DFT results

| Compound | Space group | Case | Theory | Remark | Result |
|---|---|---|---|---|---|
| ScIn2N3 | P-3m1 | -2.25% biaxial strain in the (0001) plane, other dimensions held | r2SCAN+rVV10 | - | theoretical minimum direct band gap 1.858 eV |
| Ga4P3Sb | I-42m | - | rev-vdW-DF2 | doubtful: it includes the strain energy of another functional's geometry | ΔE_f -0.30 eV/atom |
| Ac2NTeI | C2/m, No. 12 | - | r2SCAN | - | density ρ 6.848 g cm⁻³; mean nearest-neighbour distance 2.865 Å; lattice constant a 17.54 Å; b-axis lattice constant 4.369 Å; c-axis lattice parameter 10.09 Å; β (conventional cell) 114.9 deg |
| intermetallic Mn5Co | P-62m, No. 189 | - | MACE-MPA-0 (machine-learned potential) | - | G_VRH 77.29 GPa; Young's modulus (Voigt–Reuss–Hill average) 203.1 GPa; c11 313.0 GPa; c12 157.8 GPa; c13 82.10 GPa; c33 364.5 GPa |
| intermetallic Co2AuIn | P4/mmm, No. 123 | - | MACE-MPA-0 (machine-learned potential) | - | G_VRH 54.22 GPa; Young's modulus (Voigt–Reuss–Hill average) 143.7 GPa; c11 199.2 GPa; c12 97.36 GPa; c13 120.7 GPa; c33 157.9 GPa |
| intermetallic VCr3Ru4 | Im-3m, No. 229 | - | PET-OMat-S (machine-learned potential) | - | elastic Debye temperature θ_D 374.5 K |
| HfPt2Ga | P63/mmc | - | BLYP | - | density of states within about 0.2 eV of the Fermi energy 0.485 states/eV per atom |
| CdAg2GeS4 | I-4, No. 82 | - | PBEsol | - | ΔE_f -0.36 eV/atom |
| Sr2SnSe3 (strontium tin selenide) | P-3m1, No. 164 | - | PET-OMat-S (machine-learned potential) | - | atomic volume 30.4 A^3/atom |
| eta-Ti3N2 | R-3m, No. 166 | at a pressure of 20 GPa | mBEEF | - | atomic volume 10.3 A^3/atom |
| intermetallic SrYPt2 | Amm2, No. 38 | - | r2SCAN | - | density ρ 9.775 g cm⁻³; mean nearest-neighbour distance 2.914 Å; lattice constant a 4.397 Å; b-axis lattice constant 3.960 Å; c-axis lattice parameter 11.06 Å; mean distance d_avg of the 7 nearest atoms from the Sr site 3.091 Å |
| CoPt3O6 | Cmmm | at 2 GPa | r2SCAN+rVV10 | not the ground state | magnetic moment per atom 0.30 Bohr magnetons per atom |
| intermetallic CaZnSn | C2/m, No. 12 | - | r2SCAN | - | total EPC strength λ 0.450; electron mean free path λ (300 K) 6.091 nm |
| β-CoAl | - | - | PET-OMat-S (machine-learned potential) | - | highest zone-center phonon frequency of the computed cell 382.9 cm⁻¹ |
| MgCd3Zn3Te7 (magnesium cadmium zinc telluride) | R3m, No. 160 | - | r2SCAN | - | effective mass of electrons 0.12 m₀ |
| intermetallic YAuAl2 | Cmcm, No. 63 | - | HSE06 | doubtful: it includes the strain energy of another functional's geometry | ΔE_f -0.75 eV/atom |